Calculated properties

compound, symmetry, experiment, functional, result
NiAs-type nickel bismuthide, P6₃/mmc, -, r2SCAN, crystallographic density D_x 11.56 g cm⁻³; E_compound − E_competing phases 24 meV atom⁻¹; cohesive energy (E_coh) 3.44 eV atom⁻¹; DOS at the Fermi level 0.63 per eV per atom
TiNb₁₀Cu, P4mm, -, r2SCAN, crystallographic density D_x 8.27 g cm⁻³; E_compound − E_competing phases 36 meV atom⁻¹; cohesive energy (E_coh) 6.04 eV atom⁻¹; DOS at the Fermi level 1.29 per eV per atom
ThPaC2, R-3m, -, r2SCAN, crystallographic density D_x 11.34 g cm⁻³; E_compound − E_competing phases -7 meV atom⁻¹; cohesive energy (E_coh) 7.39 eV atom⁻¹; DOS at the Fermi level 0.62 per eV per atom
TcRh, R-3m, -, PBEsol, crystallographic density D_x 12.16 g cm⁻³; DOS at the Fermi level 1.16 per eV per atom
AlCr3N4, Pm-3m, -, r2SCAN, crystallographic density D_x 5.64 g cm⁻³; E_compound − E_competing phases 69 meV atom⁻¹; cohesive energy (E_coh) 5.14 eV atom⁻¹
Li₆Ba₂Au, P-3m1, -, r2SCAN+rVV10, crystallographic density D_x 3.29 g cm⁻³; cohesive energy (E_coh) 2.15 eV atom⁻¹; DOS at the Fermi level 0.52 per eV per atom
ZrSi, Fm-3m, ZrSi (phase not stated): density 5.65 g/cm³ (X-ray), r2SCAN+rVV10, crystallographic density D_x 5.05 g cm⁻³; E_compound − E_competing phases 243 meV atom⁻¹; cohesive energy (E_coh) 6.15 eV atom⁻¹; DOS at the Fermi level 0.20 per eV per atom
rubidium aluminum tungstate (RbAlW₂O₈), P-3m1, -, r2SCAN, crystallographic density D_x 5.01 g cm⁻³; E_compound − E_competing phases 14 meV atom⁻¹; cohesive energy (E_coh) 6.14 eV atom⁻¹
KSbS₂, C2/c, density 3.19 g/cm³ (direct density measurement), r2SCAN, crystallographic density D_x 3.13 g cm⁻³; E_compound − E_competing phases -30 meV atom⁻¹; cohesive energy (E_coh) 3.20 eV atom⁻¹
Ca2BiVO6, Cmcm, -, r2SCAN, crystallographic density D_x 4.39 g cm⁻³; cohesive energy (E_coh) 5.46 eV atom⁻¹
Ca₅Sb₆P₂, C2/m, -, r2SCAN, crystallographic density D_x 4.20 g cm⁻³; cohesive energy (E_coh) 3.27 eV atom⁻¹
CuTeS, P2₁3, -, r2SCAN, crystallographic density D_x 6.13 g cm⁻³; E_compound − E_competing phases 141 meV atom⁻¹; cohesive energy (E_coh) 3.09 eV atom⁻¹; DOS at the Fermi level 0.68 per eV per atom
TcSi, P-6m2, TcSi (P213): density 7.848 g/cm³ (X-ray), PBEsol, crystallographic density D_x 7.58 g cm⁻³; DOS at the Fermi level 0.29 per eV per atom
K₂HfAs₂O₆, R-3m, -, r2SCAN, crystallographic density D_x 4.86 g cm⁻³; E_compound − E_competing phases 35 meV atom⁻¹; cohesive energy (E_coh) 5.02 eV atom⁻¹
ZrNiPd2, P4/mmm, -, PBEsol, crystallographic density D_x 10.24 g cm⁻³; DOS at the Fermi level 0.24 per eV per atom
Ni2TiIn, Fm-3m, -, r2SCAN, crystallographic density D_x 8.33 g cm⁻³; E_compound − E_competing phases 22 meV atom⁻¹; cohesive energy (E_coh) 4.47 eV atom⁻¹; DOS at the Fermi level 0.87 per eV per atom
CaTiN₂, P4/nmm, -, r2SCAN, crystallographic density D_x 3.57 g cm⁻³
K₅Ti₃O₆F₅, P2₁, -, r2SCAN+rVV10, crystallographic density D_x 3.32 g cm⁻³; E_compound − E_competing phases 41 meV atom⁻¹; cohesive energy (E_coh) 5.29 eV atom⁻¹
PbPtSe, R3, -, r2SCAN, crystallographic density D_x 12.02 g cm⁻³; E_compound − E_competing phases 28 meV atom⁻¹; cohesive energy (E_coh) 4.13 eV atom⁻¹; DOS at the Fermi level 0.06 per eV per atom
MgNb₂W₂O₁₂, R3, -, r2SCAN, crystallographic density D_x 6.01 g cm⁻³; E_compound − E_competing phases 60 meV atom⁻¹; cohesive energy (E_coh) 6.41 eV atom⁻¹
HfTiCl₄, Pmn2₁, -, r2SCAN+D4, crystallographic density D_x 4.81 g cm⁻³; E_compound − E_competing phases 45 meV atom⁻¹
TaNbS, P4/nmm, -, vdW-DF-cx, crystallographic density D_x 10.25 g cm⁻³; E_compound − E_competing phases 0 meV atom⁻¹; DOS at the Fermi level 0.56 per eV per atom
Ga4SnTeSe3, Pa-3, -, r2SCAN+rVV10, crystallographic density D_x 5.29 g cm⁻³; E_compound − E_competing phases 64 meV atom⁻¹; cohesive energy (E_coh) 3.39 eV atom⁻¹
lead hexafluorosilicate (PbSiF₆), R-3m, -, r2SCAN, crystallographic density D_x 6.01 g cm⁻³; E_compound − E_competing phases -54 meV atom⁻¹; cohesive energy (E_coh) 4.75 eV atom⁻¹
CsCuCdS₂, Cm, -, r2SCAN, crystallographic density D_x 4.86 g cm⁻³; cohesive energy (E_coh) 3.16 eV atom⁻¹
ZrPdSn, F-43m, "density 8.32 g/cm³ (AgAsMg type, powder, X-ray density)", r2SCAN+rVV10, crystallographic density D_x 8.26 g cm⁻³; E_compound − E_competing phases -142 meV atom⁻¹; cohesive energy (E_coh) 5.50 eV atom⁻¹
silver mercury iodide (Ag₂HgI₄), I-42m, Ag2HgI4 (I-4): density 5.93 g/cm³, r2SCAN+rVV10, crystallographic density D_x 6.00 g cm⁻³; E_compound − E_competing phases 8 meV atom⁻¹; cohesive energy (E_coh) 2.13 eV atom⁻¹
rubidium dimolybdate (Rb₂Mo₂O₇), Ama2, -, r2SCAN+rVV10, crystallographic density D_x 4.14 g cm⁻³; E_compound − E_competing phases 9 meV atom⁻¹; cohesive energy (E_coh) 5.32 eV atom⁻¹
Ti2GaC MAX phase, P63/mmc, -, r2SCAN, crystallographic density D_x 5.41 g cm⁻³; E_compound − E_competing phases -18 meV atom⁻¹; cohesive energy (E_coh) 5.81 eV atom⁻¹; DOS at the Fermi level 0.31 per eV per atom
TiFeSn, F-43m, -, r2SCAN, crystallographic density D_x 6.57 g cm⁻³; E_compound − E_competing phases 138 meV atom⁻¹; cohesive energy (E_coh) 4.31 eV atom⁻¹; DOS at the Fermi level 0.47 per eV per atom
NeCs₂PdI₆, Fm-3m, -, r2SCAN+rVV10, crystallographic density D_x 4.93 g cm⁻³; E_compound − E_competing phases 26 meV atom⁻¹; cohesive energy (E_coh) 2.30 eV atom⁻¹
ε-TiH2, I4/mmm, "density 3.779 g/cm³ (tetragonal, 79 K); TiH2 (phase not stated): cohesive energy 3.59 eV per atom", r2SCAN, crystallographic density D_x 3.89 g cm⁻³; E_compound − E_competing phases -64 meV atom⁻¹; cohesive energy (E_coh) 3.66 eV atom⁻¹; DOS at the Fermi level 0.27 per eV per atom